With GGA-PBEsol, we obtain for monoclinic WTi (001) (space group P2_1/m) (5.1 Å film) a mean nearest-neighbour (NN) spacing of 2.525 Å, a film thickness (nucleus to nucleus) of 3.588 Å and a minimum interatomic distance of 2.525 Å.
With GGA-PBEsol, we obtain for a (001)-oriented slab of NiSi (about 11 Å thick, with Ti for the outermost Ni) a mean nearest-neighbour (NN) spacing of 2.282 Å, a separation of the outermost nuclei along the surface normal of 10.08 Å and a distance from a substituted site to the nearest host atom in the film of 2.516 Å.
Calculations on the (100) surface of RuCoSi2 (space group P21) (13.7 Å film) with GGA-PBEsol yield a mean nearest-neighbour (NN) spacing of 2.306 Å, a film thickness (nucleus to nucleus) of 12.50 Å and a minimum interatomic distance of 2.279 Å.
Calculations on a (110)-oriented slab of FeN (about 9 Å thick, with Mn for the outermost Fe) with GGA-PBE yield a mean nearest-neighbour (NN) spacing of 1.785 Å, a separation of the outermost nuclei along the surface normal of 7.653 Å and a distance from a substituted site to the nearest host atom in the film of 1.744 Å.
With GGA-PBE, we obtain for monoclinic Lu2RbCsSe4 (010) (space group C2/m) (4.2 Å film) a mean nearest-neighbour (NN) spacing of 2.929 Å, a film thickness (nucleus to nucleus) of 3.137 Å and a minimum interatomic distance of 2.688 Å.
With r²SCAN, we obtain for monoclinic AlGa4InN6 (010) (space group Cm) (14.7 Å film) a mean nearest-neighbour (NN) spacing of 1.913 Å, a film thickness (nucleus to nucleus) of 13.36 Å and a minimum interatomic distance of 1.828 Å.
Calculations on a sheet of MnPS3 (space group C2/m) (1 layer) with r2SCAN+rVV10 (remark: not the ground state) yield a mean nearest-neighbour (NN) spacing of 2.143 Å, a separation of the outermost nuclei along the surface normal of 3.240 Å and a lattice constant a of 6.047 Å.
Calculations on the (11-20) surface of wurtzite ZnTe (space group P63mc) (8.5 Å film) with LDA yield a mean nearest-neighbour (NN) spacing of 2.554 Å, a film thickness (nucleus to nucleus) of 6.723 Å and a minimum interatomic distance of 2.534 Å.